At the DD-RSH-CAM level, tetragonal K₂CdGeO₄ (I-4) shows a calculated E_gap of 5.9 eV.
At the LDA level, rhombohedral FePtO₃ (R-3) (remark: not the ground state; doubtful: it includes the strain energy of another functional's geometry) shows an E_form of -1.0 eV per atom.
According to PBEsol, Cs3VTe4 (I-43m) has an E_form of -0.7 eV per atom.
At the PBEsol+DMFT level, BiVCl6 (R-3) shows a largest paramagnetic-state d-shell local moment at long times of 2.021 μ_B and a largest instantaneous d-shell magnetic moment of 2.247 μ_B.